DFT results

Q: What does DFT (r2SCAN) give for YMg2Ni2 (space group I4/mmm)?
A: The bandwidth of hyperbolic dispersion is 0.00 eV and the mean imaginary dielectric constant ε₂ due to interband transitions at wavelengths of 800 to 2500 nm is 33.

Q: What does DFT (r2SCAN) give for ScPdAgIn (space group F-43m)?
A: The In 5s orbital occupancy per atom is 1.2, the centre of gravity of the occupied In 5s states with respect to the Fermi energy is -6.27 eV, the In 5p orbital occupancy per atom is 2.7 and the centre of gravity of the occupied In 5p states with respect to the Fermi energy is -2.79 eV.